Computed values

At the r²SCAN level, La12Ni6Al (space group Im-3) shows an EFG tensor eigenvalue Vzz for La of -5.92 ×10²¹ V/m², a ηQ(La) of 0.67, a magnitude of CQ(La) of 29.5 MHz, a highest nuclear quadrupole resonance frequency of lanthanum of 6.03 MHz, an EFG tensor eigenvalue Vzz for Ni of 6.78 ×10²¹ V/m² and a ηQ(Ni) of 0.49.
At the r²SCAN level, Zr₈Ni₃Au (space group C222) shows a real part ε1 of the complex permittivity for 633 nm light of -9.4 and an imaginary dielectric function ε2(633 nm) of 21.
According to r²SCAN, HfTi2Ge (space group Cmcm) has a 4p orbital population per Ge atom (occupied states) of 3.2 and an occupied Ge 4p band centre relative to EF of -2.94 eV.
At the r²SCAN level, LaRh₂In (space group P6₃/mmc) shows a small-sphere absorption in water over the 400–700 nm range of 17 μm²/μm³ and a small-sphere absorption in water over the 700–1350 nm range of 5.1 μm²/μm³.
According to r²SCAN, Hf₂RhIr (space group Cmcm) has a Bader volume averaged over Hf sites of 12.9 Å^3, a Bader volume averaged over Rh sites of 20.4 Å^3 and a Bader volume averaged over Ir sites of 24.8 Å^3.
According to r²SCAN, Cu2ZrSi (space group Cmcm) has an elastic shear modulus of 66.9 GPa, a Young's modulus of 175 GPa, a Poisson's ratio ν of 0.31, a mass density of 7.05 g/cm³, a modulus of hydrostatic compression of 154 GPa and a universal anisotropy index A^U of 1.5.
At the r²SCAN level, Cu₅ZnGa₂ (space group P4/mmm) shows a real part ε1 of the complex permittivity for 633 nm light of -1.9 and an imaginary dielectric function ε2(633 nm) of 5.1.
At the r2SCAN shifted to the HSE06 gap level, Mg7(HPO4)4(PO4)2 (space group P-1) shows a n(0) of 1.59, an ε∞ of 2.53, an index of refraction n for 589 nm light of 1.60, a static electronic birefringence of 0.031, a birefringence (λ = 589 nm) of 0.032 and a constringence of 90.